First-principles data

[DFT-PBEsol] HfSc3Ti4P4 in I4mm: longitudinal acoustic velocity (polycrystalline average) = 6.814 km/s, isotropic aggregate VS = 3.936 km/s, θD^el = 516.9 K